Simulation summary

Task: estimate the r²SCAN+D4 result for AlInPAs [#25] ((001)-plane biaxial strain: -1%).
Answer: effective mass of electrons 0.30 m_0

When TiO2 (anatase, I41/amd) at ambient pressure is measured, the electron mass is 1 m_e (smallest effective mass, slightly oxygen-deficient).
Q: What does GFN1-xTB (tight binding) give for anatase (titanium dioxide) (at 2.5 GPa) (remark: doubtful)?
A: The effective mass of electrons is 1.01 m_0.

Task: estimate the LDA result for half-Heusler PdLuSb (remark: doubtful: the gap is so narrow that the bands may be inverted).
Answer: effective mass of electrons 0.62 m_0

Q: What does PBE+D3(BJ) give for GaB3P4 [P-43m]?
A: The effective mass of electrons is 0.24 m_0.

Task: estimate the PBE result for sodium beryllate (Na₂BeO₂) [#139].
Answer: effective mass of electrons 0.44 m_0

Task: estimate the LDA result for AlGaO₃ [#160] ((0001)-plane biaxial strain: +0.5%) (remark: doubtful: it relaxed to a cell whose proportions differ from the given one's by over 8%).
Answer: effective mass of electrons 0.31 m_0

Task: estimate the PBEsol result for MgCdSSe [#160].
Answer: effective mass of electrons 0.15 m_0

In the lab, unstrained CdTe (F-43m) shows an electron mass of 0.092 m_e (bare mass, polaron effect removed, cyclotron resonance).
Task: estimate the mBJ result for zinc-blende cadmium telluride (+1.5% biaxial strain parallel to (001), zero out-of-plane strain).
Answer: effective mass of electrons 0.14 m_0

Q: What does RPBE give for AlInN₂ [#156]?
A: The effective mass of electrons is 0.15 m_0.

Q: What does PBEsol give for LiF [Fm-3m]?
A: The effective mass of electrons is 0.89 m_0.

Q: What does PBEsol give for Zn2STe [P3m1] (at 0.5 GPa) (remark: doubtful: the gap is so narrow that the bands may be inverted)?
A: The effective mass of electrons is 0.12 m_0.

Q: What does PBEsol give for Pb₂SSe [#156]?
A: The effective mass of electrons is 0.28 m_0.

Q: What does PBE give for BGaP₂ [#115]?
A: The effective mass of electrons is 0.26 m_0.

Task: estimate the PBE+D3(BJ) result for cubic boron arsenide ((001)-plane biaxial strain: -1.5%).
Answer: effective mass of electrons 0.29 m_0

Q: What does PBE give for rhombohedral potassium niobate [#160] (-2.25% biaxial strain parallel to (0001), zero out-of-plane strain)?
A: The effective mass of electrons is 0.56 m_0.

Task: estimate the r2SCAN result for NaNCO [#160] ((0001)-plane biaxial strain: +1%).
Answer: effective mass of electrons 0.63 m_0